First-principles data

AuTiF6 (space group P-1); r2SCAN+U+rVV10; m* of holes at 2° from the c-axis: 12 m_e
orthorhombic HF (space group #63); r2SCAN+rVV10; hole mass along the a-axis: 1.1 m_e; hole eff. mass (b direction): 4.3 m_e
trigonal CsNaNbF₆ (space group #163); r2SCAN; valence-band hole effective mass within the ab plane: 46 m_e
Fr2RbZrOF5 (space group I4mm); r2SCAN; valence-band hole effective mass within the ab plane: 6.1 m_e; m*_h,∥c: 4.3 m_e